DFT results

Within r2SCAN+rVV10, Mg3WP4 in P-1 is found to have a formation energy per atom of -0.6 eV per atom.

Within r2SCAN, Zr2Mn3Si in P63/mmc is found to have a calculated band gap of 0.0 eV.

Fe3Ge in Pm-3m (double counting: fixed, bands: r2scan, kelvin: 600) was studied in r2SCAN+DMFT at 600 K with a fixed double counting, paramagnetic, where its band gap of the paramagnetic state from DMFT equals 0.0 eV, its largest long-lived local moment along one axis in paramagnetic DMFT equals 1.43 μ_B and its largest DMFT instantaneous on-site magnetic moment (z component) equals 2.14 μ_B.

Within r2SCAN, Cs2O4PbZn in I-4 is found to have a formation energy per atom of -1.4 eV per atom.

Within r2SCAN, Sc2Si in I4/mmm is found to have a largest local moment of 0.17 μ_B, a spontaneous magnetization of 0.11 T, a magnitude of the spin polarisation P at the Fermi energy of 34 % and an energy of the lowest non-ferromagnetic order relative to the ferromagnetic state of 4 meV per magnetic atom.

N2OTa2 in Pnma was studied in r2SCAN, where its crystal density equals 11.08 g/cm3, its energy relative to competing phases equals 62 meV/atom and its E_coh equals 7.46 eV per atom.

Ba3Cu2O5 in Immm was studied in r2SCAN, where its formation energy per atom equals -2.0 eV per atom.

Within r2SCAN, NdCo2In in Pmma (remark: 4f moments left out; the magnetic order is undecided) is found to have a net spin moment of 0.9 μ_B/atom.